Formula, Symmetry, Theory, Result
Y3AgAl3, C2/m, DFT-r2SCAN, C11 127 GPa; C12 49.5 GPa; C13 45.0 GPa; C22 114 GPa; C23 49.7 GPa; C33 112 GPa
SnScCuS4, "Imma, orthorhombic", DFT-r2SCAN, cell volume per atom 20.4 A^3/atom
Al4La3Ge2, "C2/m, monoclinic", DFT-r2SCAN, V_zz(Ge) -2.97 ×10²¹ V/m²; η_Q(Ge) 0.10; Ge quadrupolar coupling magnitude 14.1 MHz; highest ν_NQR(Ge) 2.35 MHz
InZn28, "I-43m, cubic", DFT-r2SCAN, formation energy per atom 0.07 eV/atom